Simulation summary

| Compound | Symmetry | Case | Method | Lowest Γ-point phonon frequency excluding acoustic modes (imaginary reported as negative) [cm⁻¹] |
|---|---|---|---|---|
| B33 NiTi | Cmcm | -0.5% biaxial strain in the (001) plane | HSEsol | 168.7 |